Simulation summary

- LiNiP (P4/nmm), on the lattice of LiBeP: DFT (PBE) mean distance to the nearest neighbour 2.366 Å, mean distance from the Ni site to its 4 nearest neighbours 2.263 Å
- monoclinic ordered In₀.₆Ga₀.₄N (Cm), +1.5% uniaxial strain along [010], other dimensions held: DFT (PBEsol) mean distance to the nearest neighbour 2.015 Å, shortest distance from In to its first shell of neighbours 2.144 Å, longest distance from In to its first shell of neighbours 2.183 Å
- cubic ordered W₀.₅Mo₀.₅O₃ (Fm3̄m), +1% uniaxial strain along [111], other dimensions held: DFT (PBE) mean distance to the nearest neighbour 1.915 Å, shortest distance from Mo to its first shell of neighbours 1.914 Å, longest distance from Mo to its first shell of neighbours 1.914 Å
- PdPt3 (P4/mmm), on the lattice of PdNi3: DFT (PBEsol) mean distance to the nearest neighbour 2.508 Å, mean distance from the Pt site to its 12 nearest neighbours 2.541 Å
- tetragonal ordered PbZr₀.₅Ti₀.₅O₃ (P4mm), -3% uniaxial strain along [110], other dimensions held: DFT (PBE) mean distance to the nearest neighbour 2.059 Å, shortest distance from Ti to its first shell of neighbours 1.765 Å, longest distance from Ti to its first shell of neighbours 1.765 Å
- ordered PtS₀.₅Se₁.₅, two-dimensional (2D) nanosheet: DFT (PBEsol) mean distance to the nearest neighbour 2.440 Å, height between the outermost atoms 2.670 Å, lattice constant a 3.652 Å, lattice constant b 6.326 Å, mean distance from the Pt site to its 6 nearest neighbours 2.467 Å
- GeBi2Te4, sheet, +1% uniaxial strain along a shortest lattice vector: DFT (PBEsol) mean distance to the nearest neighbour 2.999 Å, height between the outermost atoms 10.89 Å, shortest distance from Te to its first shell of neighbours 2.964 Å, longest distance from Te to its first shell of neighbours 3.237 Å, transverse strain in the plane -0.230 %
- monoclinic ordered Mg₀.₄Zn₀.₆O (C2/m), +1.5% shear strain between [010] and [100]: DFT (PBE) mean distance to the nearest neighbour 2.127 Å, shortest distance from Zn to its first shell of neighbours 2.139 Å, longest distance from Zn to its first shell of neighbours 2.203 Å
- Cd2ZnCl6 (P-3m1), +4.5% uniaxial strain along [11-20], other dimensions held: r2SCAN+D3(BJ) mean distance to the nearest neighbour 2.557 Å, shortest distance from Cl to its first shell of neighbours 2.443 Å, longest distance from Cl to its first shell of neighbours 2.652 Å
- ZrNCl, two-dimensional (2D) nanosheet, -1.5% uniaxial strain in its plane, at right angles to a shortest lattice vector: DFT (r2SCAN) mean distance to the nearest neighbour 2.323 Å, height between the outermost atoms 6.256 Å, shortest distance from Zr to its first shell of neighbours 2.119 Å, longest distance from Zr to its first shell of neighbours 2.177 Å, transverse strain in the plane 0.652 %
- cubic NaTaO₃, +4.5% shear strain between [110] and [001]: DFT (LDA) mean distance to the nearest neighbour 2.116 Å, shortest distance from O to its first shell of neighbours 1.963 Å, longest distance from O to its first shell of neighbours 1.963 Å
- rhombohedral MgSnO₃ (R3̄), on the lattice of MgTiO3: DFT (PBEsol) mean distance to the nearest neighbour 1.969 Å, mean distance from the Sn site to its 6 nearest neighbours 2.042 Å
- rhombohedral ordered LiCl₀.₅I₀.₅ (R3̄m), -3.6% biaxial strain in the (10-10) plane, other dimensions held: DFT (LDA) mean distance to the nearest neighbour 2.574 Å, shortest distance from Cl to its first shell of neighbours 2.509 Å, longest distance from Cl to its first shell of neighbours 2.593 Å
- trigonal PbGe₂C (P3m1), -3% biaxial strain in the (0001) plane, other dimensions held: rev-vdW-DF2 mean distance to the nearest neighbour 2.187 Å, shortest distance from Pb to its first shell of neighbours 2.871 Å, longest distance from Pb to its first shell of neighbours 3.145 Å
- monoclinic TiSnS₂Se₂ (Pm), on the lattice of HfSnS2Se2: PBE+D3(BJ) mean distance to the nearest neighbour 2.526 Å, mean distance from the Ti site to its 6 nearest neighbours 2.541 Å
- As, two-dimensional (2D) nanosheet: DFT (PBEsol) mean distance to the nearest neighbour 2.459 Å, height between the outermost atoms 2.399 Å, lattice constant a 3.699 Å, lattice constant b 4.445 Å, mean distance from the As site to its 3 nearest neighbours 2.488 Å
- MnFePd6 (P4/mmm), on the lattice of MnFeNi6: DFT (PBEsol) mean distance to the nearest neighbour 2.469 Å, mean distance from the Pd site to its 12 nearest neighbours 2.475 Å
- BiSbSTe₂, two-dimensional (2D) nanosheet, +4.5% biaxial strain in its plane: DFT (PBEsol) mean distance to the nearest neighbour 2.990 Å, height between the outermost atoms 6.555 Å, shortest distance from S to its first shell of neighbours 2.945 Å, longest distance from S to its first shell of neighbours 3.003 Å
- tetragonal AlPO₄ (I4̄): DFT (PBEsol) (remark: doubtful) mean distance to the nearest neighbour 1.568 Å
- monoclinic AlWMo₂ (P2/m), +1.6% biaxial strain in the (100) plane, other dimensions held: DFT (r2SCAN) mean distance to the nearest neighbour 2.685 Å, shortest distance from W to its first shell of neighbours 2.712 Å, longest distance from W to its first shell of neighbours 2.765 Å
- rhombohedral HfCrNO (R3m), on the lattice of HfTiNO: DFT (PBEsol) mean distance to the nearest neighbour 2.080 Å, mean distance from the Cr site to its 6 nearest neighbours 2.213 Å
- PtO2, sheet, +0.8% biaxial strain in its plane: DFT (PBEsol) mean distance to the nearest neighbour 2.034 Å, height between the outermost atoms 1.838 Å, shortest distance from Pt to its first shell of neighbours 2.034 Å, longest distance from Pt to its first shell of neighbours 2.034 Å
- orthorhombic MnTe (Cmc2₁), +1.5% uniaxial strain along [010], other dimensions held: DFT (PBEsol) mean distance to the nearest neighbour 2.669 Å, shortest distance from Te to its first shell of neighbours 2.669 Å, longest distance from Te to its first shell of neighbours 2.678 Å
- rhombohedral Pt₃Cu₃Al₂ (R3̄m), on the lattice of Ag3Cu3Al2: DFT (PBE) mean distance to the nearest neighbour 2.554 Å, mean distance from the Pt site to its first shell of neighbours 2.878 Å
- monoclinic ordered Na₀.₅Li₀.₅NiO₂ (C2/m), +2% biaxial strain in the (001) plane, other dimensions held: DFT (PBE) mean distance to the nearest neighbour 2.017 Å, shortest distance from Li to its first shell of neighbours 2.246 Å, longest distance from Li to its first shell of neighbours 2.283 Å
- monoclinic Nb₃CN₂ (C2/m), -2.25% biaxial strain in the (001) plane, other dimensions held: DFT (PBEsol) mean distance to the nearest neighbour 2.147 Å, shortest distance from C to its first shell of neighbours 2.141 Å, longest distance from C to its first shell of neighbours 2.174 Å
- SnSeTe, sheet: DFT (PBEsol) mean distance to the nearest neighbour 2.846 Å, height between the outermost atoms 3.997 Å, lattice constant a 3.665 Å, mean distance from the Sn site to its 6 nearest neighbours 2.920 Å
- tetragonal KLi₂BN₂ (I4/mmm), +1.5% biaxial strain in the (110) plane, other dimensions held: DFT (LDA) mean distance to the nearest neighbour 1.836 Å, shortest distance from N to its first shell of neighbours 1.339 Å, longest distance from N to its first shell of neighbours 1.339 Å
- orthorhombic Cd₃PSb (Pmm2), +1% biaxial strain in the (001) plane, other dimensions held: DFT (PBEsol) mean distance to the nearest neighbour 2.728 Å, shortest distance from Cd to its first shell of neighbours 2.667 Å, longest distance from Cd to its first shell of neighbours 3.512 Å
- orthorhombic VTaO₄ (Cmmm), on the lattice of CrTaO4: DFT (PBE) mean distance to the nearest neighbour 1.994 Å, mean distance from the V site to its 6 nearest neighbours 2.008 Å
- δ2-MoN, +2.25% biaxial strain in the (0001) plane, other dimensions held: DFT (PBEsol) mean distance to the nearest neighbour 2.185 Å, shortest distance from N to its first shell of neighbours 2.185 Å, longest distance from N to its first shell of neighbours 2.185 Å
- rhombohedral ordered Ge₀.₁₂₅Si₀.₈₇₅ (R3m), on the lattice of SnSi7: DFT (PBEsol) mean distance to the nearest neighbour 2.405 Å, mean distance from the Ge site to its 4 nearest neighbours 2.431 Å